[r2SCAN] zinc-blende indium phosphide (space group F-43m), complex formed by a phosphorus antisite on the indium site and indium-site magnesium, charge +1, atom: Mg with 4 P at 2.48 to 2.63 Å, part of the defect: ground-state q_Bader(Mg) = 1.55 e
[DLPNO-CCSD(T)/CBS//B3LYP-D4 plus ωB97M-V/SMD solvation] aqueous reaction with reactants NH2OH and SiH(OH)2(GeH3) and products SiH(OH)2(ONH2) and GeH4, undissociated molecules at 1 mol/L in pure water, no explicit solvent (remark: checked against only a few measurements): ΔG of reaction (25 °C) = -97.8 kJ mol⁻¹
[HSE06 on r2SCAN geometries] non-crystalline In-Ga oxide of metal composition In:Ga = 3:1, O atom (bonded to 2 In and 1 Ga; 3.47 Å from the defect) at an O vacancy (charge 0; the missing O was bonded to 3 In; nearest metals In at 1.6 Å, In at 1.8 Å, In at 2.3 Å, Ga at 3.6 Å and In at 3.8 Å) (remark: such values missed their lab check; a learned potential made the glass): ¹⁷O quadrupole coupling C_Q (eQV_zz/h) = 4.28 MHz
[r2SCAN+rVV10] OH-terminated amorphous SiO2 (4.1 OH nm⁻²), F atom (in F3Nb; bonded to Nb; one of 3 alike) of the adsorbed product of the step O-H* + O-NbF4* → (O)2NbF3* + HF (earlier: NbF5 monomer binds at O-H and loses F as HF), coverage 0.69 per nm² (remark: one small patch, and a learned potential made the glass; the surface is metastable, as it has a lower form; the product may have lower forms): r(F-Nb) = 1.90 Å, height above the topmost non-hydrogen atom of the adsorbate-free surface = -1.5 Å
[ωB97X-D3(BJ)] first-order saddle point on the gas-phase protolysis pathway from WOCl4 + HBr to WOBrCl3 + HCl, singlet path: H···Cl separation in the nascent bond = 1.46 Å, Mayer bond order of the developing hydrogen–chlorine bond = 0.57
[r2SCAN-D4/SMD//B3LYP-D4 with no outer waters] the aqueous equilibrium [Ru(C6H4O2)2(H2O)2]⁻ + C6H4O2²⁻ ⇌ [Ru(C6H4O2)3]³⁻ + 2 H2O, ligand, in any protonation state: catecholate (remark: the same calculation in ωB97M-V/SMD missed its lab check; the method's mean absolute error on like measurements is 10.1 log units): log10 of the stability constant at 25 °C = 19.7
[r2SCAN+rVV10] bare In2O3(111) in the bixbyite structure, band of the Hf-O stretch of O bonded to Hf and two In (one mode per cell) at the reacting site after the step HfCl4 → HfCl3* + Cl*, 1.8 nm² cell (remark: not checked against measurements; the product may have lower forms): surface-normal component of the infrared intensity per cell = 130 km/mol
[PBEsol] zinc-blende indium arsenide, arsenic-site tin, charge +1, 2 unpaired electrons (remark: rough, as its electronic state depends on the k-points; the host's gap nearly or wholly closes in this functional): Sn–In bond-stretching force constant (3 nearest In neighbours) = 4.8 eV/Å², spring constant along the line from tin to the 4th closest indium atom = 5.4 eV/Å²
[r2SCAN+rVV10] amorphous-phase La2Si2O7, one He atom, at one cell's bottleneck, in a ring of 3 La, 2 Si and 5 O atoms, centred 1.85 Å from the nearest atom of the undisturbed glass, closest contact He to O 2.20 Å, at the transition state (remark: a learned potential made the glass): harmonic vibrational frequency of the guest's highest mode with the glass atoms frozen = 590 1/cm, harmonic vibrational frequency of the guest's 2nd highest mode with the glass atoms frozen = 320 1/cm
[HISS] an O vacancy near the interface of amorphous HfO2 on monolayer WSe2, 6.3 Å into the amorphous HfO2 from interface 1, total charge 0, reaction: among the atoms of the O vacancy + H2, a step that breaks Hf-O, Hf-O, Hf-O and Hf-H and forms Hf-H and Hf-O (remark: one path at one site in one model; a more direct path may be much lower; the start differs between HSE06 and r2SCAN; not checked against measurements): barrier for the forward reaction = 0.26 eV
[r2SCAN] cubic nickel disilicide (space group Fm-3m), gallium diffusion by exchange with a vacancy, on Si's site, paired with a vacancy of Si (remark: not checked against measurements; an upper bound; activation energies built on it missed their lab check): migration barrier in all three dimensions = 1.38 eV, E_saddle,max (solute hops) − E_min (solute–vacancy pair) = 0.79 eV
[ωB97M-V with measured sublimation enthalpies] reaction 1/2 [Cu(Me-amd)]2(g) + 1/2 H2(g) → Cu(s) + HMe-amd(g), HMe-amd: N,N'-dimethylacetamidine, Me-amd: N,N'-dimethylacetamidinate (remark: this method missed its lab check): enthalpy change of the reaction at 298 K = -0.65 eV
[harmonic transition-state theory on rev-vdW-DF2] *NH3 → *NH2 + *H on CH2CHCH2*-precovered Rh(211), 2.8 CH2CHCH2* nm⁻², 1.07 nm² cell (remark: this method missed its lab check on clean surfaces' barriers): 200 °C forward rate constant, log10(k/s⁻¹) = 1.9, 300 °C forward rate constant, log10(k/s⁻¹) = 3.8, 400 °C forward rate constant, log10(k/s⁻¹) = 5.2, log10(k_rev/s⁻¹) at 300 °C, per site at unit coverages = 2.7, log10 of the unblocked reaction probability per gas-surface encounter at 300 °C (no blocking by the layer) = -4.9
[optB88-vdW//rev-vdW-DF2] the reaction SiHCl3* → SiCl3* + H* on Si-terminated CoSi2(111) precovered with 2.7 Me-amd per nm², 1.49 nm² cell, Me-amd: N,N'-dimethylacetamidinate (remark: the same calculation in rev-vdW-DF2 missed its lab check on clean surfaces' barriers; the layer has a lower arrangement that the search missed; the barrier may be too low, as DFT didn't follow the whole path): activation energy from the adsorbed reactant = 0.43 eV, Ea,app (from the gas-phase reactant) = -0.16 eV
[PBEsol] NiAl(110)/O-terminated α-quartz SiO2(0001) coincidence interface with W substituted on Al sites, one solute atom per 1.74 nm², matched at 15:8 surface cells, rotated by 30°, SiO2 strained by 2.9% and 0.8% (remark: not checked against measurements; an idealized interface, with no sites tried inside the SiO2; the partner has distorted): E_seg at the most stable segregation site, relative to a substitutional site in bulk NiAl (negative if bound) = -0.62 eV
[HSE06] monoclinic hafnium oxide, complex formed by hafnium-site yttrium and hafnium-site yttrium, charge -1, spin 1/2, about C1 symmetry, nucleus: O with 2 Hf at 1.99 to 2.12 Å and 1 Y at 2.17 Å, 2.9 Å from the atom with the most spin (remark: a lower, rearranged state exists): p-projected spin magnetization within the atom's PAW sphere = 0.025 electrons
[r2SCAN+rVV10] Si0.5Ge0.5(100) fully covered by OH–Si–Ge–H dimers, with the adsorbates on alternating sides of the row, etch step (*Ge)2(*GeH)Si(OH) + HF(g) → (*Ge)2SiF(OH) + *GeH2 (HF breaking the Si-Ge dimer bond), at the Si that starts bonded to O at 1.66, Ge at 2.39, Ge at 2.39 and Ge at 2.46 Å, whose 2.46 Å bond breaks, 1.22 nm² cell (remark: not checked against measurements; one random arrangement of the alloy): energy of adsorption before reaction (negative = favourable) = -0.67 eV, ΔE_rxn from isolated reactants to product = -1.46 eV
[r2SCAN+rVV10] a shorted capacitor of wurtzite Al0.67Sc0.33N (0001) between Pt(111) electrodes, 8 cation planes thick, ordered alloy with zigzag chains of the rarer cation, fcc Pt strained to fit the film, abrupt single-domain model, with Mo in place of the metal of the electrode's first plane at its top interface, polarized toward the top interface, at the interface that the polarization points away from (remark: not checked against measurements; an electrode reconstructed): number of contacts per unit area between film Al and electrode Pt atoms = 21.7 per nm², minimum d(Al–Pt) across the interface (film Al, electrode Pt) = 3.01 Å, mean interfacial bond length between film Al and electrode Pt = 3.04 Å
[rev-vdW-DF2] Al(CH3CH(CH2)CH3)(Me-amd)* → Al(Me-amd)* + CH3CH(CH2)CH3* on the Al/Ru-terminated RuAl(110) surface, Me-amd: N,N'-dimethylacetamidinate (remark: this method puts whole depositions too far uphill): ΔEr (each adsorbed species calculated separately) = -0.07 eV
[RPBE] F at the (21-31) twin boundary in hcp Ru, one solute atom per 0.93 nm² (remark: only its sign in r2SCAN was checked against measurements): Rice-Wang ΔW_sep per solute, no solute migration to a better surface site after cleavage (< 0 embrittling) = -3.28 eV
[PBEsol on HSE06 geometries] GaN capped with Si3N4 on its polar surfaces, N dangling bond (backed by three Ga) (charge 0; spin moment 1 μB; 1.0 Å into the GaN from the interface at the N face (000-1) of GaN; nearest its centre are N at 0.0 Å, Ga at 1.9 Å and Ga at 1.9 Å) in a stack (remark: atoms' shifts narrowly missed their lab check; one small model of the interface): change in initial-state N 1s binding energy caused by the defect at one atom 0.0 Å from its centre = 0.11 eV, average initial-state Ga 2p BE shift due to the defect for 3 atoms 1.9 Å from its center = -0.17 eV, change in initial-state N 1s binding energy caused by the defect at one atom 2.9 Å from its centre = -0.05 eV, change in initial-state Ga 2p binding energy caused by the defect at one atom 3.0 Å from its centre = -0.09 eV, average initial-state N 1s BE shift due to the defect for 2 atoms 3.0 Å from its center = -0.04 eV, initial-state ΔBE(N 1s) due to the defect (single atom, lower ΔBE of 2 site types 3.1 Å from defect center) = -0.06 eV
[r2SCAN] wurtzite gallium nitride (space group P6_3mc), complex formed by a gallium vacancy defect and gallium-site aluminum, net spin 1 μB at charge -2 and 0 μB at charge -3 (remark: this method missed its lab check): triple acceptor level (−2/−3) above Ev = 1.72 eV, triple acceptor level (−2/−3) below Ec = 0.64 eV
[transition-state theory on r2SCAN+rVV10 with PBEsol's prefactor] single Mg adatom at a close-packed step on vicinal Ta(110) (remark: this method missed its lab check on barriers; the slab's magnetism may be an artefact): rate constant k(25 °C) per path for hops along the step's lower edge = 7.1e+09 s⁻¹, rate constant k(100 °C) per path for hops along the step's lower edge = 2.3e+10 s⁻¹, rate constant k(250 °C) per path for hops along the step's lower edge = 8.7e+10 s⁻¹
[RPBE on r2SCAN geometries] clean Ge(100) surface with the p(2×2) buckled-dimer reconstruction, one impact of a neutral 50 eV Ar atom, incident along the normal, aimed at a point 0.1 Å from the highest Ge atom, on a line that passes 0.10 Å from Ge at the top and 1.87 Å from Ge 1.6 Å below the top, slab at 0 K, at the moment of the greatest force on the projectile (remark: not checked against measurements; one trajectory, not a mean): potential energy with respect to the substrate at rest and the projectile at infinite separation = 31.76 eV
[r2SCAN] non-crystalline In-Ga oxide of metal composition In:Ga = 1:5, O atom (neighbours Ga at 1.83 Å (which has 4 O), Ga at 1.86 Å (4 O), Ga at 1.93 Å (4 O); 2.45 Å from the defect) at interstitial H (charge -1; as H on metal; nearest metals Ga at 1.7 Å, Ga at 1.8 Å, Ga at 2.7 Å, Ga at 3.2 Å and Ga at 3.2 Å) (remark: such values missed their lab check; a learned potential made the glass; usually not the lowest form at this charge): ¹⁷O quadrupole coupling C_Q (eQV_zz/h) = 5.54 MHz, electric-field-gradient (EFG) asymmetry η = 0.68
[rev-vdW-DF2] bare ZrN(100), ordered monolayer of the thiol C4H10S (R-SH → RS* + ½ H2, R = butyl), 4.77 molecules per nm², 1 per cell (remark: this kind of calculation missed its lab check; such tilts were far too large): chain tilt θt away from the perpendicular to the surface = 29 deg
[r2SCAN+rVV10] bare (001) surface of C54-TiSi2, surface Si atom (bonded to 4 Ti and Si, and to Ru of the adsorbate; level with the adsorbate-free surface's top heavy atom) beside intact adsorbed RuCp2, coverage 0.64 per nm² (remark: the thin slab distorts; the surface is metastable, as it has a lower form; partly dissociated, with a bond stretched by over 18%; a bond of the surface opens): minimum bond distance r_min(Si–Ti) = 2.53 Å, longest Si–Ti bond length = 2.87 Å, bond length d(Si-Si) = 2.57 Å, r(Si_surf–Ru_ads) = 2.27 Å
[PBEsol] 2H-tungsten diselenide (space group P6_3/mmc), complex formed by interstitial hydrogen and tungsten-site niobium, 2H polytype, at the measured lattice, charge 0, C2v symmetry: interatomic distance d_H–W from the defect H, averaged over 2 adjacent W atoms = 1.896 Å
[r2SCAN+rVV10] La/Ta co-substituted Pca2₁ Hf0.5Zr0.5O2 (La on 6.25% of cation sites, Ta on 6.25% of cation sites), (001) film at +2% biaxial strain, one quasi-random Hf14Zr14La2Ta2O64 cell, uniform polarization reversal with oxygen crossing the cation planes, through Pbcm: anion switching displacement relative to the cations (mean) = 0.761 Å, path-averaged dynamical charge of the anion = -2.08 e
[HSE06-D3(BJ)//r2SCAN+rVV10] β-Si3N4(0001) with 6.0 NH2 and 6.0 NH per nm², reaction Ga-N-H* + AlCl3 → Ga-N-AlCl2* + HCl (next cycle's ligand exchange; following N-H* + GaMe3 → N-GaMe2* + CH4 and then N-GaMe2* + NH3 → N-GaMe(NH2)* + CH4 and then N-GaMe(NH2)* + NH3 → N-Ga(NH2)2* + CH4; the grafted Ga is bonded to one N and one NH2 of the surface), 1.50 nm² cell (remark: other bonds change too): calculated E_LUMO − E_HOMO of the thin slab after the step (surface states counted, any volatile product removed) = 4.02 eV, highest occupied orbital energy E_HOMO of the reacted slab (vacuum level at zero, any gaseous product desorbed) = -5.44 eV, slab LUMO energy relative to vacuum after the reaction step (any gaseous product removed) = -1.43 eV
[ωB97X-D3(BJ)] gas-phase reaction between GeH4 and SiHCl yielding the insertion product GeH3SiH2Cl: Ge Hirshfeld charge (product) = 0.18 e, Si Hirshfeld charge (product) = 0.25 e
[PBEsol + transition-state theory with r2SCAN vibrations] orthorhombic ReAl6 (space group Cmcm), interstitial rhenium (remark: the same calculation in r2SCAN missed its lab check on diffusion in compounds; a lower path may exist): log10 Dd ∥ b (defect diffusivity in cm²/s, T = 300 °C) = -14.9